Simulation summary

We ran HSE06 on N substituting for O near the a-Al2O3/a-In3GaZn2O8 interface (0.2 Å into the amorphous Al2O3 from interface 1, at a site bonded to 3 Al) (remark: one site in one model; not converged with the cell's size; this method missed its lab check) and found that its (+2/+1) charge transition level above the a-In3GaZn2O8 VBM is 1.45 eV, its conduction band minimum of amorphous In3GaZn2O8 minus the (+2/+1) charge transition level is 0.82 eV, its (+2/+1) charge transition level above the a-Al2O3 VBM is 1.28 eV and its conduction band minimum of amorphous Al2O3 minus the (+2/+1) charge transition level is 4.15 eV. We ran TASK on C on O's site near the interface of amorphous HfO2 on amorphous In3GaZn2O8 (6.4 Å into the amorphous In3GaZn2O8 from interface 2) (remark: one site in one model; one charge is only metastable; includes a wider rearrangement of the stack; the same calculation in HSE06 missed its lab check) and found that its (+6/+5) charge transition level above the a-In3GaZn2O8 VBM is 3.07 eV.